Simulation summary

* C2NbSi(11-20) (P3m1), 8.0 Å film: DFT-PBEsol (remark: doubtful: it includes the strain energy of another functional's geometry) E_surf 2.1 J m⁻²
* cubic cadmium telluride(110) (F-43m), 4.6 Å film: CHGNet 0.3.0 (machine-learned potential) E_surf 0.1 J m⁻²
* t-hafnia(100), 7.2 Å film: MACE-MPA-0 (machine-learned potential) E_surf 1.0 J m⁻²
* L10 PdPt (P4/mmm), (101) surface, 6.7 Å film: PET-OMAD-S (machine-learned potential) E_surf 1.6 J m⁻²
* TlNaF2 (R-3m), (11-20) surface, 3.5 Å film: DFT (LDA) E_surf 0.3 J m⁻²
* Ge2NiZr(100) (Pmn2_1), 7.9 Å film: DFT-PBE E_surf 1.2 J m⁻²
* NiRu(11-20) (R-3m), 7.9 Å film: WC E_surf 3.1 J m⁻²
* HfN (P63mc), (11-20) surface, 3.5 Å film: PET-OMat-S (machine-learned potential) E_surf 0.7 J m⁻²
* LiGaS2 (lithium gallium sulfide) (I-42d), (110) slab, 10.0 Å film: WC (remark: doubtful: it includes the strain energy of another functional's geometry) E_surf 0.5 J m⁻²
* c-boron nitride(110), 7.6 Å film: DFT (LDA) E_surf 3.5 J m⁻²
* wurtzite indium(III) nitride(10-10), 15.5 Å film: DFT-r2SCAN E_surf 1.4 J m⁻²
* ordered RbCl0.5Br0.5(110) (P4/mmm), 14.5 Å film: DFT-r2SCAN (remark: doubtful: it includes the strain energy of another functional's geometry) E_surf 0.2 J m⁻²
* ordered GeTe0.5Se0.5(11-20) (R3m), 8.1 Å film: PET-OMat-S (machine-learned potential) E_surf 0.2 J m⁻²
* α-cristobalite silicon dioxide(100) (P4_32_12), 7.6 Å film: BKS (force field) E_surf 1.8 J m⁻²; vs measured: SiO2 (amorphous): mean surface energy 0.26 J/m² (siloxane (Si-O-Si) surface)
* SnSiO4 (C2221), (110) surface, 15.3 Å film: MACE-MPA-0+D3(BJ) (machine-learned potential) E_surf 0.6 J m⁻²
* NiAs2 (nickel diarsenide) (Fm-3m), (111) slab, 6.7 Å film: MACE-MPA-0 (machine-learned potential) E_surf 0.3 J m⁻²